Computed values

formula  space group  case  theory  result
Fe1 Ni1  P2/m, monoclinic  +2.25% [100]/[010] shear strain  DFT (PBE)  avg. NN distance r_NN 2.490 Å; shortest Ni nearest-neighbour distance 2.484 Å; longest Ni–neighbour distance in the first coordination sphere 2.580 Å
Hf1 O4 Sn1  Cmmm, orthorhombic  constrained to the SnGeO4 lattice  DFT (PBEsol)  avg. NN distance r_NN 1.972 Å; avg. NN distance at the Hf site (6 neighbors) 1.999 Å
Br3 I3 Rb2 S1  R3m, rhombohedral  +4.5% [0001]/[1-100] shear strain  DFT (PBEsol)  avg. NN distance r_NN 2.832 Å; shortest I nearest-neighbour distance 2.667 Å; longest I–neighbour distance in the first coordination sphere 2.668 Å
ScAlN2  P4/mmm  +1.5% shear strain between [100] and [001]  r2SCAN meta-GGA  avg. NN distance r_NN 2.153 Å; shortest Sc nearest-neighbour distance 2.153 Å; longest Sc–neighbour distance in the first coordination sphere 2.159 Å